{"formula": "a free-standing (001) film of 6 cation layers cut from polar orthorhombic (Pca21) Hf0.5Zr0.5O2", "case": "polar axis c, Hf and Zr in alternate planes, 1×2 cell, with 2 × (OH⁻ added on the positive face and H⁺ added on the negative face), doped with 2 Ga for Hf and 1 O vacancy per 53 Å² cell, dopants in the outermost cation layer at the polarization's negative face", "xc": "PBEsol on r²SCAN+rVV10 geometries", "remark": "the same calculation in r2SCAN+rVV10 missed its lab check; includes a lasting rearrangement of the host; the doped film is only metastable with the dopants in the middle; includes a lasting rearrangement of the host with the dopants in the middle; includes a rearrangement of a face with the dopants in the middle", "E_seg of Ga from mid-film, negative = favorable [eV per Ga]": -0.732}
{"formula": "bare InP(110)", "case": "surface In atom (bonded to 3 P, and to O of the adsorbate; 2.5 Å below the adsorbate-free surface's top heavy atom) beside intact adsorbed O2, coverage 0.68 per nm²", "xc": "HSE06 ΔSCF on r²SCAN+rVV10 geometries", "remark": "its lab check passed, but had no case like this; its calibration, in a metal, may not carry over; a bond of the surface opens", "BE(In 3d5/2) relative to E_vac of the surface prior to adsorption (single-line experimental calibration) [eV]": 449.36}
{"formula": "amorphous In-Ga oxide (In:Ga = 1:5)", "case": "Ga atom (neighbours O at 1.86, 1.87, 1.93, 1.95 and 2.17 Å; nearest metal Ga at 2.86 Å; 4.17 Å from the defect) at an O vacancy with one H 2.1 Å away (charge 0; as H on metal; the missing O was bonded to 3 Ga; the metals nearest to the vacant site are Ga at 1.7 Å, Ga at 2.2 Å, Ga at 2.4 Å, Ga at 3.2 Å and Ga at 3.4 Å)", "xc": "HSE06 on r²SCAN geometries", "remark": "a learned potential made the glass; this form is never the stable one in HSE06", "s-orbital spin population in the atom's PAW sphere [electrons]": 0.002, "p-orbital spin population in the atom's PAW sphere [electrons]": 0.001, "d contribution to the atomic spin moment inside the PAW sphere [electrons]": 0.001}
{"formula": "w-aluminum nitride", "case": "complex formed by a Si-on-Al substitution and a Zn-on-Al substitution, charge +1, spin 1/2, about C1 symmetry, nucleus: Al with 4 N at 1.87 to 1.90 Å, 1.9 Å from the atom with the most spin", "xc": "HSE06 hybrid DFT", "²⁷Al C_Q [MHz]": 4.83, "η": 0.52, "atomic spin population (Voronoi partitioning) [electrons]": -0.003, "s-orbital spin population in the atom's PAW sphere [electrons]": -0.003, "p-orbital spin population in the atom's PAW sphere [electrons]": -0.004, "integrated d spin density inside the atomic PAW sphere [electrons]": 0.003}